Computed values

Crystal; Case; Theory; Remark; Energy needed to release the adsorbed product into the gas phase [eV]
α-cristobalite SiO₂(101) with single silanols (one OH per surface Si) at 4.9 per nm²; "reaction O-SiMe2(NMe2)* + MeOH → O-SiMe2(OMe)* + HNMe2 (co-reactant's ligand exchange; following O-H* + SiMe2(NMe2)2 → O-SiMe2(NMe2)* + HNMe2; the grafted Si is bonded to one O of the surface), 1.63 nm² cell"; ωB97M-V//r²SCAN+rVV10 with a CCSD(T) cluster correction; "not checked against measurements; includes a rearrangement after desorption; the by-product is still bonded"; -0.60